DFT results

compound	space group	theory	shear elastic modulus [GPa]	E-modulus [GPa]
Y2GeO2	I4/mmm, No. 139	r2SCAN	31	82
ZnSb2Te4	R-3m, No. 166	r2SCAN+rVV10	11	31
IrZn3	Pm-3m	r2SCAN	60	160
Ti3Cd3O	Fd-3m	r2SCAN	47	124
DyCsO2	P6_3/mmc, No. 194	r2SCAN	45	115
Cu16Zn8Sn7ReS32	I-4	r2SCAN	32	85
Ag3Ti	Pmmn, No. 59	r2SCAN	42	110
Zr4Si3Sb5	P-4m2	r2SCAN	78	187
Tb5TlTe4	I4/m, No. 87	r2SCAN	35	88
calcium selenogallate (CaGa2Se4)	P-3m1, No. 164	r2SCAN+rVV10	19	48
Cu6Pt5	R-3m, No. 166	r2SCAN	80	214
GaY6S5	C2/m, No. 12	r2SCAN+rVV10	58	142
In2PtBa	Cmcm, No. 63	r2SCAN	25	64
β-rubidium oxalate	-	r2SCAN+rVV10	10	29
Ti4AlSi7	I-4m2	r2SCAN	116	270
SnNi16Mn15	Fm-3m, No. 225	r2SCAN	41	112
Ni7Fe5	P4/mmm, No. 123	r2SCAN	95	245
Hf3Se2	I4/mmm, No. 139	r2SCAN	40	95
Ca2SrO3	P-3m1, No. 164	r2SCAN	72	176
Ba3Rb2I8	C2/m, No. 12	r2SCAN+rVV10	2	6
IrNiO4	P2/c, No. 13	r2SCAN	97	244
Mn3Ta	Fm-3m, No. 225	r2SCAN	67	166
Tc3FeAl4	Pmma	r2SCAN	83	215
Zr3AlC2 MAX phase	P63/mmc	r2SCAN	112	270